Simulation summary

1. a free-standing (111) film of 6 cation layers cut from polar orthorhombic (Pca21) HfO2, polar axis c, 1×2 cell, with 2 × (OH⁻ added on the positive face and H⁺ added on the negative face), doped with 1 Si for Hf per 90 Å² cell, dopants in the middle layers: r2SCAN+rVV10 (remark: not checked against measurements) mean change on doping in the bond vectors of cation layer 1, counted from the polarization's positive face 0.03 Å, mean change on doping in the bond vectors of cation layer 2, counted from the polarization's positive face 0.06 Å, mean change on doping in the bond vectors of cation layer 3, counted from the polarization's positive face 0.16 Å, mean change on doping in the bond vectors of cation layer 4, counted from the polarization's positive face 0.06 Å, mean change on doping in the bond vectors of cation layer 5, counted from the polarization's positive face 0.02 Å, mean change on doping in the bond vectors of cation layer 6, counted from the polarization's positive face 0.01 Å
2. gaseous Ge(allyl)Me3, name: (allyl)trimethylgermane: binary-encounter-Bethe (BEB) theory on Hartree-Fock orbitals with an ωB97M-V threshold (remark: this method missed its lab check) maximum total electron ionization cross section σ_max 19.6 Å²